Calculations on PtNi7Si8 (P-1, #2) with DFT (r2SCAN) yield an avg. imaginary dielectric constant from band-to-band transitions (800–2500 nm) of 16.2, a volume-normalized absorption cross-section of a small spherical particle in water, averaged over λ = 700–1350 nm of 7.5 μm² per μm³ and a volume-normalized absorption cross-section of a small spherical particle in water, averaged over λ = 400–700 nm of 13.5 μm² per μm³.
With DFT (r2SCAN), we obtain for the (010) surface plane of AlTiGe (Cmcm, #63) a vacuum work function of 4.14 eV.
Calculations on Cr8Fe3MgO16 (P-4m2, #115) with Boltzmann equation in r2SCAN+U (remark: without scattering by spins) yield a lattice thermal conductivity anisotropy κ_max/κ_min at 300 K (r2SCAN+U, BTE) of 1.05, a lattice thermal conductivity along the least conductive direction at 300 K (BTE, r2SCAN+U) of 17.74 W/m·K and a mean phonon thermal conductivity κph at 300 K calculated using r2SCAN with a Hubbard U correction of 18.3 W/m·K.
Calculations on CdBe4Te5 (I-4m2) with HSE06+D3 yield a calculated min. direct gap of 2.33 eV, a calculated SOC-corrected band gap of 2.05 eV, a crystallographic density Dx of 5.57 g cm⁻³ and an E_compound − E_competing phases of 37 meV atom⁻¹.
With r2SCAN with the gap of HSE06, with independent particles, we obtain for MoBiSbO6 (C2, #5) a film k at 248 nm of 0.54 and an index of refraction of the film at 248 nm of 3.02.
With DFT (r2SCAN), we obtain for the (001) surface plane of Al3CuAs2Te2 (P-4m2, #115) an ionization potential of 5.61 eV.
Calculations on the (0001) surface plane of MgBi4Te7 (P-3m1, #164) with r2SCAN+rVV10 yield a surface energy per unit area of 0.15 J/m^2.
With r2SCAN+rVV10, we obtain for Ga2Te5 (I4/m, #87) a crystallographic density Dx of 5.87 g cm⁻³, an E_compound − E_competing phases of -15 meV atom⁻¹ and a cohesion energy of 2.94 eV/atom. Experiment gives it a density of 5.85 g/cm³ (tetragonal).
Calculations on Sn2InI5 (I4/mcm, #140) with HSE06 with spin-orbit coupling where it matters, over all directions yield a CBM effective mass of 0.32 m₀.
Calculations on Ba5Sb2O2 (P4/mmm, #123) with ensemble Monte Carlo (on r2SCAN's valleys corrected by HSE06) yield a maximum electron drift velocity of 1.26 10⁷ cm/s, a field E at which electron vd reaches 90% of v_max of 65 kV/cm and a MC-simulated electron mobility μn along the applied field of 230 cm²/Vs.
With r2SCAN+rVV10, we obtain for ZnAg2SiTe4 (I-4, #82) a κL along the highest-κ direction at 300 K (r2SCAN, BTE) of 1.04 W/m·K.
With r2SCAN+rVV10, we obtain for Bi2In2Sc5 (Cmce, #64) a ΔHf of -0.68 eV/atom.
With DFT (r2SCAN), we obtain for Al6AgLa (P4/mmm, #123) a magnetic moment of 0.00 μB per atom.
With DFT (r2SCAN), we obtain for the (110) surface plane of Mo7Ta (Immm, #71) a surface energy per unit area of 3.17 J/m^2.
With r2SCAN+rVV10, we obtain for Ga3CuAs2Te2 (C2, #5) a crystallographic density Dx of 5.68 g cm⁻³, an E_compound − E_competing phases of 41 meV atom⁻¹ and a cohesion energy of 3.37 eV/atom.
With DFT (r2SCAN), we obtain for lapieite (NiCuSbS3) a r2SCAN-BTE κl ∥ a at 300 K of 2.33 W/m·K, a BTE-calculated b-direction phonon thermal conductivity κph at 300 K in r2SCAN of 3.85 W/m·K, a phonon thermal conductivity along the c axis at 300 K from r2SCAN Boltzmann transport calculations of 2.19 W/m·K, a r2SCAN BTE mean free path Λ50 at 50% thermal conductivity accumulation at 300 K of 67.6 nm, a r2SCAN-BTE orientationally averaged lattice thermal conductivity at 300 K in the isotopically pure limit of 2.82 W/m·K and a τ_4ph⁻¹/τ_tot⁻¹ for heat-carrying modes (r2SCAN-BTE, T = 300 K) of 8.7 %.
With DFT (r2SCAN), we obtain for RhMg2Er2 (I4/mmm, #139) a bulk modulus K of 57 GPa.
Calculations on Ga5Er3O12 garnet with HSE06+D3 yield a clamped-ion dielectric permittivity ε(∞) of 3.65, a minimum optical phonon frequency at q = 0 of 87 1/cm and a maximum phonon frequency ω_max at Γ (with NAC) of 783 1/cm.
Calculations on Zr5N6 (C2/m, #12) with DFT (r2SCAN) yield an electrical resistivity of a square nanowire 8 nm wide at 300 K (r2SCAN, with any SOC correction) of 55.6 micro-ohm cm, a Drude relaxation time at 300 K (r2SCAN, with any spin-orbit correction) of 5.6 fs, a phonon-limited resistivity at 77 K from the Ziman formula (r2SCAN, including any spin-orbit correction) of 3.62 micro-ohm cm, an unscreened free-carrier plasma energy (r2SCAN meta-GGA, any SOC correction included) of 4.52 eV, a temperature coefficient of the phonon-limited resistivity at 300 K (r2SCAN, with any spin-orbit correction) of 0.442 % per K and a resistivity along the most resistive direction divided by that along the least resistive (r²SCAN, any spin-orbit correction included) of 1.32.
Calculations on TaGa3Sr3Si2O14 (P321, #150) with DFT (r2SCAN) yield a calculated band gap of 4.66 eV.
With r2SCAN+rVV10, we obtain for BiAl2As (P-4m2, #115) a r2SCAN-BTE κl ∥ a at 300 K of 29.90 W/m·K, a BTE-calculated b-direction phonon thermal conductivity κph at 300 K in r2SCAN of 29.90 W/m·K, a phonon thermal conductivity along the c axis at 300 K from r2SCAN Boltzmann transport calculations of 20.91 W/m·K, a r2SCAN BTE mean free path Λ50 at 50% thermal conductivity accumulation at 300 K of 172.0 nm, a r2SCAN-BTE orientationally averaged lattice thermal conductivity at 300 K in the isotopically pure limit of 26.90 W/m·K and a τ_4ph⁻¹/τ_tot⁻¹ for heat-carrying modes (r2SCAN-BTE, T = 300 K) of 16.0 %.
Calculations on Mn3Li4O8 (R-3m, #166) with r2SCAN+U yield a bulk modulus K of 118 GPa.
Calculations on La2PbSi2 (Cmmm) with the bands' velocities (r2SCAN, with PBEsol's spin-orbit correction) yield an unscreened free-carrier plasma energy (r2SCAN meta-GGA, any SOC correction included) of 3.44 eV.
Calculations on Zn3Zr3C (Fd-3m, #227) with DFT (r2SCAN) yield a crystallographic density Dx of 7.08 g cm⁻³, an E_compound − E_competing phases of -8 meV atom⁻¹, a cohesion energy of 4.72 eV/atom and a total DOS at the Fermi energy of 0.70 per eV per atom.